* amorphous InGaZnO_x (In/Ga/Zn molar ratio 4/1/1), Ga atom (bonded to 4 O at 1.85 to 1.93 Å), undefected host, quenched structure no. 6: r²SCAN (remark: such values missed their lab check; a learned potential made the glass; the sign means little, as η is near 1) ⁷¹Ga quadrupolar coupling constant C_Q -16.1 MHz, η (EFG) 0.99
* (Ga + Cl)-doped rutile TiO<sub>2</sub> (16-f.u. cell, 1 Ti replaced with Ga, 1 O replaced with Cl), most stable configuration found, cell and ions fully relaxed, Cm symmetry, ideal rutile axes (a ≤ b): LDA (remark: not checked against measurements; the rutile cell can't hold a distortion that may lower it) lattice parameter along the a axis 4.592 Å, b 4.592 Å, lattice constant c 2.932 Å, volume per formula unit 30.90 Å³, max(abs(α − 90°), abs(β − 90°), abs(γ − 90°)) 1.6 deg
* α-quartz GeO2 (P3121), Hf on Ge's site, charge +1, spin 1/2, about C1 symmetry, nucleus: Ge with 4 O at 1.72 to 1.74 Å, 4.33 Å from the atom with the most spin: DD-PBE0 on HSE06 geometries (remark: the sign means little, as η is near 1) ⁷³Ge NQCC (eQV_zz/h) -11.0 MHz
* adlayer of NiCp on Al-terminated NiAl(100), A = 1.49 nm²: optB88-vdW//rev-vdW-DF2 (remark: not checked against measurements) mean formation energy per adsorbate at 0.7 per nm², against Ni(s), CH<sub>4</sub>(g) and H<sub>2</sub>(g) 3.54 eV, mean formation energy per adsorbate at 1.3 per nm², against Ni(s), CH<sub>4</sub>(g) and H<sub>2</sub>(g) 3.58 eV, mean formation energy per adsorbate at 2.0 per nm², against Ni(s), CH<sub>4</sub>(g) and H<sub>2</sub>(g) 3.61 eV, mean formation energy per adsorbate at 2.7 per nm², against Ni(s), CH<sub>4</sub>(g) and H<sub>2</sub>(g) 3.64 eV, mean formation energy per adsorbate at 3.3 per nm², against Ni(s), CH<sub>4</sub>(g) and H<sub>2</sub>(g) 3.93 eV, mean formation energy per adsorbate at 4.0 per nm², against Ni(s), CH<sub>4</sub>(g) and H<sub>2</sub>(g) 4.32 eV
* AlCl3* + NiCl2* → AlCl4* + NiCl* step on the (10-11) surface of Ni2Al3 with Al termination: rev-vdW-DF2 (remark: this method puts whole depositions too far uphill) reaction energy at infinite separation of the adsorbed species 0.53 eV
* C (Fd-3m), (Ge<sub>C</sub>–B<sub>C</sub>) defect complex, charge 0, spin 1/2, about C3v symmetry, nucleus: Ge with 3 C at 1.78 Å and 1 B at 1.86 Å, part of the defect, 1.86 Å from the atom with the most spin: HSE06 (remark: the isotropic part lacks core polarization) a<sub>iso</sub>(⁷³Ge) -55.1 MHz, ⁷³Ge dipolar hyperfine constant T (A∥ = a<sub>iso</sub> + 2T) -23.7 MHz
* substitutional N on an O site near the amorphous HfO<sub>2</sub>/amorphous InGaZn<sub>4</sub>O<sub>7</sub> interface, 0.2 Å deep in the a-InGaZn<sub>4</sub>O<sub>7</sub> layer measured from interface 2, bonded to 2 Hf and 1 Zn: HSE06 (remark: one site in one model) total spin magnetisation in charge state +2 1 Bohr magnetons, shortest bond distance from the N atom, to a neighbouring O, charge state +2 1.327 Å, IAO charge on the nitrogen atom (q = +2) -0.40 e, Hirshfeld spin on the main spin-bearing atom, N, q = +2 0.55 Bohr magnetons
* cubic Y<sub>2</sub>O<sub>3</sub>, Hf<sub>Y</sub>, charge 0, spin 1/2, on the Y site with 6 O at a mean 2.28 Å, about C1 symmetry, nucleus: Y with 6 O at 2.27 to 2.36 Å, 3.82 Å from the atom with the most spin: HSE06 ∫(ρ↑ − ρ↓) dV over the atom's Voronoi cell 0.120 electrons, PAW-sphere s spin population of the atom 0.007 electrons, site-projected net spin of p character (PAW sphere) 0.013 electrons, atomic d spin population ρ<sub>d</sub> (PAW sphere) 0.063 electrons, f-projected spin magnetization within the atom's PAW sphere 0.002 electrons
* dissociation of adsorbed Ir(CH<sub>2</sub>CHCH<sub>2</sub>)<sub>3</sub> to adsorbed Ir(CH<sub>2</sub>CHCH<sub>2</sub>)<sub>2</sub> and CH<sub>2</sub>CHCH<sub>2</sub> on the Ir(111) surface with NH preadsorbed at a coverage of 5.6 nm⁻², A = 1.61 nm²: harmonic transition-state theory on r2SCAN+rVV10//rev-vdW-DF2 (remark: the same calculation in rev-vdW-DF2 missed its lab check on clean surfaces' barriers; the layer has a lower arrangement that the search missed; the search may have missed a lower arrangement of the layer; no saddle, and the path may rise further; may be too fast, as any rise to the separated fragments isn't counted) 200 °C forward rate constant, log10(k/s⁻¹) 7.3, 300 °C forward rate constant, log10(k/s⁻¹) 8.1, 400 °C forward rate constant, log10(k/s⁻¹) 8.6
* cubic BAs, Nb<sub>B</sub>, chemical potentials referenced to the elemental phases: r2SCAN with HSE06 band edges (remark: not checked against measurements) defect formation energy with E<sub>F</sub> halfway between the VBM and CBM 4.65 eV, equilibrium charge state for a mid-gap Fermi level 0.00 e
* H interstitial near the SiO<sub>2</sub>/4H-SiC(11-20) interface, 1.8 Å from interface 1 in a-SiO<sub>2</sub>, bonded to 1 O for q = +1 and to 1 O for q = -1: HISS (remark: one site in one model; its rebonding leaves an atom further out short of a bond; the defect moves or rebonds away from this site; the H stays a proton, with its electrons on the stack's own atoms; its depth differs with its charge; the same calculation in HSE06 missed its lab check) +1/-1 CTL referenced to the 4H-SiC VBM 2.18 eV
* amorphous In-Ga-Zn oxide (In:Ga:Zn = 10:1:1), defect-free: HSE06 ΔSCF on r2SCAN geometries (remark: such values missed their lab check; a learned potential made the glass) maximum over 7 quenched samples of the change in the average O 1s minus In 3d binding-energy separation relative to crystalline In<sub>2</sub>O<sub>3</sub> -0.03 eV, sample-to-sample variation (1σ) of the shift in the average O 1s minus In 3d binding-energy separation for 7 quenched samples 0.06 eV, change in the mean O 1s − Zn 2p binding-energy difference relative to crystalline ZnO, mean over 7 quenched samples -0.48 eV, shift in mean E<sub>B</sub>(O 1s) − E<sub>B</sub>(Zn 2p) with respect to crystalline ZnO, lowest of 7 quenched samples -0.65 eV, maximum over 7 quenched samples of the change in the average O 1s minus Zn 2p binding-energy separation relative to crystalline ZnO -0.29 eV, sample-to-sample variation (1σ) of the shift in the average O 1s minus Zn 2p binding-energy separation for 7 quenched samples 0.12 eV